hexagonal La6AlSb2 (No. 189), (10-10) surface, 14.7 Å thick film; HSE12; computed band gap: 0.00 eV
orthorhombic MgSn2O3 (No. 25), isolated sheet, 2 layers thick; rev-vdW-DF2; computed band gap: 1.44 eV
rhombohedral SrMgPd4Sn2 (No. 166), (11-20) surface, 6.8 Å thick film; HSE12s; computed band gap: 0.00 eV
tetragonal Ir4Ni4Pd (No. 139); HSEsol; computed band gap: 0.00 eV
NbPt2 (I4/mmm); r²SCAN+rVV10+SOC; computed band gap: 0.00 eV
tetragonal Si7C (No. 121), (100) surface, 10.3 Å thick film; HISS; computed band gap: 0.69 eV
tetragonal CsO4I (No. 141); revTPSS; computed band gap: 3.22 eV
NbPd, slab cut parallel to the (100) plane, ca. 9 Å thick, in the ordered crystal's own setting, outermost Nb sites occupied by Hf; hybrid DFT (HSE06); computed band gap: 0.00 eV
rhombohedral Mg4AuZn3 (No. 166); r²SCAN+SOC; computed band gap: 0.00 eV
anti-K2NiF4-type K4OBr2; HSE06@PBE; computed band gap: 2.51 eV
rhombohedral Pt2AgB (No. 160), (11-20) surface, 9.1 Å thick film; HISS; computed band gap: 0.00 eV
monoclinic SrSeO3 (No. 11), (100) surface, 8.4 Å thick film; HSE12; computed band gap: 5.67 eV
monoclinic MgCd3S2Te2 (No. 8); hybrid DFT (HSE06); computed band gap: 1.73 eV
Sb6Se2Te7 (Cm), sheet, 1 layer; HSE06+D3; computed band gap: 1.05 eV
monoclinic Cs2NaVO4 (No. 11), (010) surface, 12.3 Å thick film; DFT (PBEsol); computed band gap: 3.67 eV
rock-salt TaC; hybrid DFT (HSE06); computed band gap: 0.00 eV